Computed values

We ran DFT-PBE on ordered Ge0.25Si0.75O2 (No. 5) (+3% (001) biaxial strain) and found that its maximum distance from Si to its first-shell neighbors is 1.649 angstrom and its out-of-plane strain ε⊥ for the (001) orientation is -0.042 %.